{"compound": "Mg₈Pd₂Al", "space_group": "No. 12", "method": "DFT (r2SCAN)", "Vzz at the Pd nucleus [×10²¹ V/m²]": -1.20, "η of the EFG at Pd": 0.33, "absolute value of eQV_zz/h at the palladium nucleus [MHz]": 19.1, "highest nuclear quadrupole resonance frequency of palladium [MHz]": 5.61, "Vzz at the Al nucleus [×10²¹ V/m²]": 0.97, "η of the EFG at Al": 0.00}